Formula; Space group; System; Method; Remark; Result; experiment
CaV2O6; C2/m; +0.5% uniaxial strain along [001]; SevenNet-l3i5 (machine-learned potential); -; "energy relative to the unstrained cell 0.059 meV/atom; uniaxial stress, positive in tension 0.251 GPa"; -
ScAlN2; P4/mmm; -1% uniaxial strain along [100]; B3LYP; -; computed band gap 2.23 eV; -
Rb2SiF6; Fm-3m; -; DFT-PBEsol; -; static permittivity 5.3; -
InGa3Se3S; P3m1; at 3 GPa; HSE06@PBE; -; computed smallest direct gap 1.414 eV; -
MgHg2ZnSe4; Pmm2; on the lattice of MgHg2ZnS4; HSE06@PBE; -; computed smallest direct gap 1.335 eV; -
tungsten trioxide; P4̄2₁m; -; DFT (LDA); -; computed smallest direct gap 0.837 eV; WO3 (P21/c): smallest direct gap = 3.5 eV (direct optical gap, photoelectrochemical)
Ca₃Pb; Pm3̄m; +2% biaxial strain in the (110) plane; WC; doubtful: the average over energy may be far from the value at the Fermi level itself, and can even change the other way; "density of states within about 0.2 eV of the Fermi level 0.779 states/eV per atom; mean Fermi velocity 1.674 10⁵ m/s"; -
Au₃InSn₄; P3̄m1; -; DFT-PBEsol; -; computed band gap 0.00 eV; -